Within PBEsol, monoclinic PdCoSi₂ (space group P2₁) is found to have an energy of formation of -0.52 eV per atom.
Within LDA, tetragonal TiHfCaBaO₆ (space group I4̄) is found to have an energy of formation of -3.63 eV per atom.
trigonal GaIn₅N₅Sb (space group P3m1) was studied in RPBE, where its energy of formation equals 0.19 eV per atom.
SrInMnO4 (space group I4mm) was studied in r2SCAN (remark: not the ground state), where its energy of formation equals -2.14 eV per atom.
Within optB88-vdW, monoclinic Al₆P₅As (space group Cm) is found to have an energy of formation of -0.73 eV per atom.
triclinic ZrHf₃O₈ (space group P1̄) was studied in LDA (remark: doubtful: it includes the strain energy of another functional's geometry), where its energy of formation equals -3.84 eV per atom.
orthorhombic Zr₂SrPbO₆ (space group Cmmm) was studied in PBEsol, where its energy of formation equals -2.94 eV per atom.
orthorhombic TaZrSi₂ (space group Pmc2₁) was studied in PBE, where its energy of formation equals -0.66 eV per atom.
tetragonal ZrAl₂SrO₆ (space group I4̄2m) was studied in SevenNet-l3i5 (machine-learned potential), where its energy of formation equals -2.98 eV per atom.
Al4C2Si (space group R3m) was studied in r2SCAN (remark: doubtful: it includes the strain energy of another functional's geometry), where its energy of formation equals 0.15 eV per atom.
Within TPSS, trigonal MoW₂NbS₈ (space group P3m1) (remark: doubtful: it includes the strain energy of another functional's geometry) is found to have an energy of formation of -0.84 eV per atom.
Within LDA, trigonal SnGe₁₅ (space group P3m1) is found to have an energy of formation of 0.03 eV per atom.
monoclinic Ta₂Zr₂Si₃Ge (space group Pm) was studied in revPBE (remark: doubtful: it includes the strain energy of another functional's geometry), where its energy of formation equals -0.36 eV per atom.
monoclinic Mn₃Mg₂O₈ (space group C2/m) was studied in WC, where its energy of formation equals -2.28 eV per atom.
rhombohedral Bi₂LiRbO₆ (space group R3) was studied in MACE-MPA-0 (machine-learned potential), where its energy of formation equals -1.21 eV per atom.
trigonal AlIn₂As₃ (space group P3m1) was studied in PBEsol, where its energy of formation equals -0.25 eV per atom.
Within PET-MAD-S 1.6 (machine-learned potential), trigonal NbTi₄HfC₆ (space group P3m1) is found to have an energy of formation of -1.00 eV per atom.
Within rev-vdW-DF2, HS (space group Fm-3m) is found to have an energy of formation of 1.01 eV per atom.
Within LDA, rhombohedral Sn₂LiAs₂ (space group R3̄m) is found to have an energy of formation of -0.29 eV per atom.
Within PBE, hexagonal SnMo₃ (space group P6₃/mmc) (remark: doubtful: it includes the strain energy of another functional's geometry) is found to have an energy of formation of 0.17 eV per atom.
Within r2SCAN+rVV10, trigonal TaSi₃C₄ (space group P3m1) (remark: doubtful: it includes the strain energy of another functional's geometry) is found to have an energy of formation of -0.21 eV per atom.
Within SevenNet-0+D3(BJ) (machine-learned potential), ZrCl4 (space group P2/c) is found to have an energy of formation of -1.95 eV per atom. In experiments on ZrCl4 (P2/c), the formation enthalpy is -980.52 kJ/mol (polycrystal, 298.15 K, chlorination calorimetry).
Within PBE+U, NaCrVO4 (space group Pnma) is found to have an energy of formation of -2.38 eV per atom.
orthorhombic W₂TaTi (space group Cmm2) was studied in PBEsol, where its energy of formation equals 0.00 eV per atom.